DFT results

r2SCAN+D3(BJ) run on WMo4Se10 (Cm) finished: unit-cell parameter a = 13.14 Å, b = 3.303 Å, lattice parameter c = 14.85 Å
r2SCAN+D3(BJ)-ATM run on barium metaniobate (Pbam), Ir substituting for Nb (IrNb), substitution level 1/8 finished: total magnetization of the cell = 2 μ_B, maximum site-projected spin moment = 0.906 μ_B
DFT-PBEsol run on BiBa₄I₅ (Immm), neutral I vacancy (VI) (4-fold site), supercell of 30 atoms finished: calculated widest gap in the density of states around EF = 1.097 eV, calculated gap between the highest occupied and lowest unoccupied levels = 0.000 eV
DFT-PBEsol run on AuRu₃Ir₄Ca₄ (P2/m) finished: formation energy = -0.22 eV atom⁻¹